crystal & space group & system & theory & result \\
\hline
lithium tungsten oxide-II & - & - & r2SCAN meta-GGA & elastic shear modulus 34 GPa; Young's modulus (Y) 90 GPa \\
Be3ScN3 & P63/mmc & - & r2SCAN meta-GGA & ρ$_{calc}$ 3.32 g/cm^3; cohesive energy 5.65 eV atom⁻¹ \\
Ac$_{2}$AgLiO$_{4}$ & P$\bar{1}$, triclinic & - & r2SCAN meta-GGA & magnetization M 0.00 Bohr magnetons per atom \\
Ni3W7O20 & C2/m & - & r2SCAN meta-GGA & magnetization M 0.00 Bohr magnetons per atom \\
Ge$_{2}$O$_{6}$Ti & P4$_{2}$/mnm, tetragonal & (110) facet & r2SCAN meta-GGA & IP 8.05 eV \\
PaNb7B8O32 & I-42m & - & r2SCANh & ΔE$_{f}$ -2.86 eV atom⁻¹ \\
ZnSnTeO6 & Pbcn & - & HSE06 hybrid DFT & magnetization M 0.00 Bohr magnetons per atom \\
Cl$_{6}$Na$_{3}$Sc & P6$_{3}$/mcm, hexagonal & - & HSE06 hybrid DFT & calculated min. direct gap 4.91 eV \\
KGdCu2O4 & P4/mmm & - & r2SCAN+U+rVV10, with faces that a learned potential relaxed and DFT didn't & nanoparticle formation energy ΔE$_{f}$ at a size of 5 nm, using slab models relaxed only with a machine-learned interatomic potential -1.806 eV atom⁻¹ \\
LiCaCuSi & Pmmn & - & r2SCAN meta-GGA & ΔE$_{f}$ -0.33 eV atom⁻¹ \\
AgFeMo2O8 & C2/c & - & r2SCAN+U & ΔE$_{f}$ -1.67 eV atom⁻¹ \\
Co$_{2}$Ge$_{3}$Te & P2$_{1}$/c, monoclinic & - & r2SCAN meta-GGA & ΔE$_{f}$ -0.01 eV atom⁻¹ \\
B$_{21}$H$_{18}$K & P6$_{3}$/m, hexagonal & - & r2SCAN meta-GGA & bulk modulus K 9 GPa \\
HIrNi$_{2}$Pt$_{5}$Si$_{8}$ & Cm, monoclinic & no spin & r2SCAN meta-GGA & ΔE$_{f}$ -0.56 eV atom⁻¹ \\
As$_{2}$Sc$_{5}$Se & P4/nmm, tetragonal & - & r2SCAN meta-GGA & elastic shear modulus 57 GPa; Young's modulus (Y) 140 GPa \\
O$_{20}$Pb$_{19}$Sn & P4, tetragonal & (132) facet & r2SCAN meta-GGA & surface energy per unit area 0.32 J/m2 \\
Al$_{6}$Ca$_{5}$O$_{24}$V$_{4}$ & I4$_{1}$22, tetragonal & - & r2SCAN meta-GGA & ΔE$_{f}$ -3.13 eV atom⁻¹ \\
Ag$_{2}$O$_{9}$Ti$_{4}$ & P$\bar{1}$, triclinic & - & GGA-PBEsol & magnetization M 0.00 Bohr magnetons per atom \\
Ba$_{2}$Nb$_{2}$O$_{10}$TaTl & Cmcm, orthorhombic & - & r2SCAN meta-GGA & calculated band gap 2.40 eV \\
Lu$_{2}$O$_{2}$Te & Amm2, orthorhombic & - & DD-r2SCANH with spin-orbit coupling & E$_{g}$^dir − E$_{g}$ (DD-r2SCANH) 0.87 eV \\
O$_{2}$ScSn & R$\bar{3}$m, rhombohedral & - & r2SCAN meta-GGA & magnetization M 0.00 Bohr magnetons per atom \\
Co$_{3}$Pt & Amm2, orthorhombic & - & r2SCAN meta-GGA & V/N 12.0 Å3/atom \\
Ga$_{2}$IrNi$_{6}$Zn$_{3}$ & P1, triclinic & - & r2SCAN meta-GGA & ΔE$_{f}$ -0.28 eV atom⁻¹ \\
PaPd5Hg2 & P4/mmm, No. 123 & - & r2SCAN meta-GGA & magnetization M 0.00 Bohr magnetons per atom \\